Simulation summary

An O atom (bonded to 1 Ga and 3 Zn; 3.30 Å from the defect) at interstitial H (charge +1; as a hydroxyl; nearest metals Zn at 2.3 Å, Zn at 2.5 Å, Ga at 2.6 Å, Zn at 2.8 Å and Ga at 2.9 Å) in non-crystalline Ga-Zn oxide of metal composition Ga:Zn = 1:2 was studied in LAK on r2SCAN geometries (remark: such values missed their lab check; a learned potential made the glass; includes a lasting rearrangement of the glass; the sign means little, as η is near 1), where its nuclear quadrupole coupling constant C_Q of ¹⁷O equals 1.88 MHz.
Within HSE06, vanadium at the Zr position in m-ZrO₂ (N↑ − N↓ equivalent to 0 μB at q = +1 and 1 μB at q = 0) (remark: such values missed their lab check) is found to have a photoluminescence linewidth at 0 K for recombination of a conduction-band electron with the defect in charge state +1 of 0.60 eV.
Within r2SCAN on HSE06 geometries, a vacancy on the Zr sublattice paired with F at the O position (V_Zr–F_O) in ZrSiO₄ [I4₁/amd] (charge 0, spin 1/2, about C1 symmetry, nucleus: O with 1 Si at 1.69 Å and 1 Zr at 2.41 Å, with the most spin) (remark: this charge is never the stable one; in a test radical the isotropic part was over 25% off the all-electron value) is found to have an isotropic hyperfine interaction with the oxygen-17 nucleus of -89.0 MHz and a ¹⁷O anisotropic HFCC A_aniso (A∥ = A_iso + 2A_aniso) of -123 MHz.
Within r2SCAN on HSE06 geometries, Ti at the Hf position paired with N at the O position (Ti_Hf–N_O) in HfSiO₄ [I4₁/amd] (charge 0, spin 1/2, about Cs symmetry, nucleus: O with 1 Si at 1.63 Å and 2 Hf at 2.11 to 2.28 Å, 2.86 Å from the atom with the most spin, mean of 2 alike) is found to have a spin-up minus spin-down electron count in the atom's Voronoi cell of 0.020 electrons.
Within RPBE//r2SCAN+rVV10, the reaction CH3* + H* → CH4(g) (recombinative desorption) at neighbouring atoms of two dimers in one row (Ge-CH3 and Sn-H) on otherwise clean Ge(001)-2×1 (2.56 nm² cell) (remark: r2SCAN+rVV10 missed its lab check on barriers) is found to have an activation energy of 2.17 eV and a ΔE‡_rev (adsorbed products) of 2.18 eV.
Within LAK on r2SCAN geometries, an In atom (bonded to 6 O; 2.67 Å from the defect) at interstitial H (charge +1; as a hydroxyl; nearest metals Ga at 2.4 Å, Zn at 2.4 Å, Zn at 2.6 Å, In at 2.6 Å and In at 2.7 Å) in amorphous In-Ga-Zn oxide (In:Ga:Zn = 3:2:1) (remark: such values missed their lab check, which had only other elements; a learned potential made the glass) is found to have a ¹¹⁵In NMR quadrupolar coupling parameter C_Q of 254 MHz.
the reaction CH2NH* → CH2N* + H* on η2-CuAl(001) was studied in non-spin-polarized r2SCAN+rVV10//rev-vdW-DF2 (remark: the same calculation in rev-vdW-DF2 missed its lab check; these minima needn't be the lowest), where its forward reaction barrier relative to the local minimum directly before the TS equals 1.204 eV and its reverse E_a from the product-side minimum next to the TS equals 0.693 eV.
Within r2SCAN+rVV10//rev-vdW-DF2, the reaction Ni(CH2CHCH2)(Cp)* → Ni(CH2CHCH2)* + (Cp)* on Al/Ni-terminated NiAl(110) precovered with 5.3 CH3 per nm² (0.94 nm² cell) (remark: the same calculation in rev-vdW-DF2 missed its lab check on clean surfaces' barriers; the saddle has no imaginary mode on a rigid slab; a lower path may have been missed; DFT didn't follow the whole path) is found to have an activation barrier relative to the adsorbed reactant of 1.21 eV and a transition-state energy referenced to the vapour-phase reactant of 0.49 eV.
Within PBE0-D3(BJ)/SMD//B3LYP-D4, the aqueous cleavage of the Si-Si bond of SiH₃-SiH₃ (a cluster model of silicon) by F⁻ (with 2 extra explicit water molecules and 1 M etchant, via an associative route) (remark: this method missed its lab check; no saddle was found, so a constrained structure stands in for it) is found to have a Gibbs free energy of TS3 (Si-O bond formation) relative to the separated reactants at 25 °C of 83.6 kJ/mol.
Sb impurity in HfC [Fm3̄m] (chemical potentials bounded by the elemental phases or spontaneous vacancy formation, competing compounds not considered) was studied in optB86b-vdW on r2SCAN geometries (remark: the same calculation in r2SCAN missed its lab check), where its equilibrium E_a for C-vacancy-assisted diffusion from the ground-state site, Hf-rich equals 3.72 eV and its activation energy for C-vacancy-mediated diffusion at equilibrium under C-rich conditions, referenced to the most stable site equals 6.48 eV.
The reaction O-H* + O-Pd(acac)* → (O)2Pd* + Hacac (later ligand exchange; following O-H* + Pd(acac)2 → O-Pd(acac)* + Hacac; the grafted Pd is bonded to one O and one OH of the surface) on a-SiO₂ slab with a surface OH concentration of 4.1 per nm² (A_cell = 1.45 nm²) was studied in r2SCAN+rVV10 (remark: this method missed its lab check on barriers; may be largely strain; one patch of a glass that a learned potential made; the path ends above the lowest product, and the step's own rise may be far lower), where its overall activation energy (maximum energy increase from any state to any later state, including desorption) equals 3.69 eV.
SiFCH₃* → SiCH₃* + F* on Si/Ti-terminated Ti₅Si₃(0001) was studied in optB88-vdW//rev-vdW-DF2 (remark: the same calculation in rev-vdW-DF2 missed its lab check; the program warned about an electronic state; the barrier may be too low, as DFT didn't follow the whole path), where its activation barrier relative to the adsorbed reactant equals 0.13 eV.
Mn at the Hf position (Mn_Hf) in ZrHfO₄ [Pc] (polar o-phase, (001) planes stacked Hf/Zr/Hf/Zr, q = -2, spin state S = 5/2, local symmetry ~C1) was studied in PBEsol on HSE06 geometries, where its combined contribution of all hafnium atoms to the net spin magnetisation equals 0.03 electrons, its combined contribution of all manganese atoms to the net spin magnetisation equals 4.53 electrons, its combined contribution of all oxygen atoms to the net spin magnetisation equals 0.38 electrons and its combined contribution of all zirconium atoms to the net spin magnetisation equals 0.06 electrons.
Within HSE06 on r2SCAN geometries, an O atom (neighbours Ga at 1.84 Å (which has 4 O), Ga at 1.86 Å (5 O), Zn at 1.95 Å (3 O); 3.84 Å from the defect) at an O vacancy holding one H (charge 0; as H on metal; the missing O was bonded to 1 Ga and 2 Zn; nearest metals Ga at 1.7 Å, Zn at 2.0 Å, Zn at 2.1 Å, Ga at 2.9 Å and Zn at 3.3 Å) in amorphous Ga-Zn oxide (Ga:Zn = 1:1) (remark: not checked against measurements; a learned potential made the glass; it may ionize in a larger cell; this form is never the stable one in HSE06) is found to have a ¹⁷O isotropic hfcc of -42.6 MHz, a principal ¹⁷O HFCC (smallest in magnitude) of -36.1 MHz, a ¹⁷O hyperfine principal value (intermediate in magnitude) of -36.5 MHz and a principal ¹⁷O HFCC (largest in magnitude) of -55.2 MHz.
Within HSE06, a Si dangling bond (backed by three C) with added SH near the interface of Al2O3 on 4H-SiC(0001) (distance from interface 1 0.9 Å, within 4H-SiC, (0001) Si-face in contact with Al₂O₃) (remark: one site in one model; shallow levels aren't counted; a lower structure may be missing; the passivant also bonds to other atoms; the passivant doesn't stay bonded at the defect; the defect moves or rebonds away from this site; a nearby site is lower; a lower state of another sort isn't counted; its depth differs with its charge) is found to have a lowest-formation-energy charge state with the Fermi level at the valence band edge of 4H-SiC of 2 e and an equilibrium defect charge with E_F aligned to the bottom of the conduction band of 4H-SiC of 0.00 e.
Cu(CH3) adsorbed on Al/Cu-terminated θ-CuAl2(101) was studied in optB88-vdW//rev-vdW-DF2 (remark: the same calculation in rev-vdW-DF2 missed its lab check), where its reaction energy of formation from solid copper, gaseous CH₄ and gaseous H₂ equals 0.55 eV.
Within HSE06, Os at the Ti position (Os_Ti) in tetragonal TiSrO₃ (charge +1, spin 3/2, about C1 symmetry, nucleus: O with 1 Os at 1.93 Å, 1 Ti at 2.06 Å and 2 Sr at 2.73 to 2.75 Å, 1.93 Å from the atom with the most spin) (remark: some of the distortion may be the host's own) is found to have a ¹⁷O HFC principal value A_ii (lowest in magnitude) of 5.98 MHz, an intermediate-magnitude principal value of the ¹⁷O hyperfine tensor of -7.45 MHz, a ¹⁷O A-tensor eigenvalue of largest magnitude of -8.38 MHz and a core correction A_1c to the ¹⁷O Fermi-contact hyperfine coupling of 6.68 MHz.
The band of the C-N stretch of N bonded to C and Mo (mixed with the Mo-N stretch of N bonded to C and Mo; the higher in wavenumber of 2 such; one mode per cell) at the reacting site after the step N-H* + Mo(NtBu)2(NMe2)2 → N-Mo(NtBu)2(NMe2)* + HNMe2 on β-Si3N4(0001) with 6.0 NH2 and 6.0 NH per nm² (1.5 nm² cell) was studied in rev-vdW-DF2 (remark: the product may have lower forms), where its average interatomic distance in the bonds that stretch equals 1.442 Å.
rock-salt MgO with 4 Ba for Mg in 16 formula units (one quasi-random cell, stress-free, space group P1) was studied in r2SCAN+rVV10 (remark: not checked against measurements; the rock-salt cell is probably only metastable; the rock-salt cell is partly reconstructed), where its barium character of the conduction-band-edge states equals 0.16.
Within RPBE//rev-vdW-DF2, the reaction Ru(tmm)(CO)3* → Ru(CH2C(CH)CH2)(CO)3* + H* on Al-terminated RuAl(100) precovered with 3.1 CH3CH(CH2)CH3 per nm² (1.61 nm² cell, tmm: trimethylenemethane) (remark: the reactant is unbound in this method, so this means little) is found to have an activation barrier relative to the adsorbed reactant of 1.59 eV.
Within RPBE on rescaled PBEsol geometries, a freestanding 3 nm (111) film of Ni [Fm3̄m] (15-atomic-layer-thick film) is found to have a g(E_F), electronic density of states per atom at the Fermi level of 1.73 states/(eV atom).
Within transition-state theory on RPBE//r2SCAN+rVV10, the etch step *CoCl + *Cl → CoCl2(g) (the Co is an adatom, and takes Cl from the terrace) on Cl-covered Co(0001) (4.8 Cl atoms per nm² on the terrace) (0.84 nm² slab cell) (remark: not checked against measurements; a lower path may exist; the products lie above the transition state; the saddle may be that of another motion; this method's largest rise lies between other states) is found to have a log10 of the rate constant for crossing the barrier (in s⁻¹) at 25 °C of 10.2, a log10 of the rate constant for crossing the barrier (in s⁻¹) at 250 °C of 11.3 and a log10 of the rate constant for crossing the barrier (in s⁻¹) at 600 °C of 11.9.
Within r2SCAN+rVV10, a Zn atom (bonded to 3 Rh of the surface) of the adsorbed product of the step ZnEt* → Zn* + Et* (earlier: ZnEt2 dissociates at its bond to Et) on bare Rh(111) slab (surface coverage 1.01 nm⁻²) (remark: the product may have lower forms) is found to have a shortest adsorbate–surface Zn–Rh distance of 2.48 Å, a largest Zn(adsorbate)–Rh(surface) bond distance of 2.51 Å and a height above the topmost non-hydrogen atom of the adsorbate-free surface of 2.0 Å.
Within PBEsol, tetragonal (P42/nmc) ZrO₂:Sc,H with Sc at a cation-site fraction of 6.25% and H at an anion-site fraction of 3.12% (relaxed lattice parameters and positions (zero stress), one Zr₃₀Sc₂O₆₂H₂ SQS, no configurational averaging) (remark: not checked against measurements) is found to have a smallest pseudocubic lattice constant of 5.064 Å, a middle pseudocubic lattice parameter of 5.064 Å and a length of the longest pseudocubic cell edge of 5.163 Å.
A vacancy on the Al sublattice paired with S at the N position (V_Al–S_N) in AlN (global-minimum configuration found for each charge state) was studied in DD-r2SCAN (remark: not checked against measurements), where its (−/2−) level relative to the valence band maximum equals 3.09 eV, its pressure coefficient of the (-1/-2) transition level relative to the valence band maximum equals 5 meV/GPa and its linear pressure coefficient of E_CBM − ε(-1/-2) equals 39 meV/GPa.
One CO2 molecule in amorphous GeS2 (at one cell's lowest site, centred 2.73 Å from the nearest atom of the undisturbed glass, closest contact O to S 2.97 Å) was studied in rev-vdW-DF2 on r2SCAN+rVV10 geometries (remark: not checked against measurements; a learned potential made the glass), where its insertion energy (from the gas phase, negative when bound) equals -0.20 eV.
Within RPBE ΔSCF on r2SCAN+rVV10 geometries, a surface Ti atom (bonded to 5 N, and to O of the adsorbate; 0.1 Å above the adsorbate-free surface's top heavy atom) beside intact adsorbed SOCl2 on bare TiN(100) (coverage 0.86 per nm²) (remark: its lab check passed, but had no case like this; partly dissociated, with a bond stretched by over 18%; at best metastable, as a reacted form is lower) is found to have a XPS chemical shift of Ti 2p3/2 from the substrate component of 0.39 eV.
gaseous W(CH3)5(OH) was studied in ωB97X-D3(BJ), where its dipole moment μ equals 1.18 D.
Within LC-ωPBE-D3(BJ)/SMD//B3LYP-D4, the OH⁻/N(CH₃)₄⁺-driven aqueous cleavage of the Si-O bond in the SiO_xN_y model cluster Si(NH₂)₃-OSiH₃ (associative mechanism, 3 additional explicit waters, preformed etchant complex at 1 mol/L) (remark: this method missed its lab check; the change with temperature is unreliable) is found to have a log₁₀(k_TST/s⁻¹) per bond (80 °C, [preassociated etchant] = 1 M) of 2.3.
The band of the bend of OH bonded to Hf (one mode per cell) at the reacting site before the step O-H* + RuCp2 → O-Ru(C5H5)* + CpH on hydroxylated monoclinic HfO2(-111), with 2.3 terminal OH and 2.3 bridging OH per nm² (1.3 nm² cell) was studied in PBEsol (remark: not checked against measurements; rough, from few k-points), where its total in-plane IR intensity per cell (both components added) equals 53 km/mol.
Within LDA, wurtzite ZnO with scandium substituted on 8.33% of cation sites and a compensating cation-vacancy concentration of 4.17% of cation sites (fully relaxed, one Zn₄₂Sc₄O₄₈ SQS, uniform switching through the layered hexagonal (P6_3/mmc) structure) (remark: not checked against measurements) is found to have a polarization reversal barrier of 65.8 meV per formula unit and an energy of the polarization-reversed state with respect to the starting state, for a fixed dopant arrangement of -4.2 meV per formula unit.
gaseous GeI3 (name: triiodogermyl radical) was studied in G0W0@ωB97X-D3(BJ)//ωB97X-D3(BJ) (remark: not checked against measurements), where its ionization energy of occupied level 7, counted from the highest, degenerate levels grouped equals 11.4 eV, its ionization energy of occupied level 8, counted from the highest, degenerate levels grouped equals 11.9 eV, its ionization energy of occupied level 9, counted from the highest, degenerate levels grouped equals 12.3 eV, its ionization energy of occupied level 10, counted from the highest, degenerate levels grouped equals 16.1 eV, its ionization energy of occupied level 11, counted from the highest, degenerate levels grouped equals 16.6 eV and its ionization energy of occupied level 12, counted from the highest, degenerate levels grouped equals 21.3 eV.